Calculated properties

| Compound | System | Method | Length of the shortest adsorbate-to-surface N-Cu bond [Å] |
|---|---|---|---|
| N2/Cu(100), clean surface | coverage 0.99 per nm², intact | rev-vdW-DF2 | 1.98 |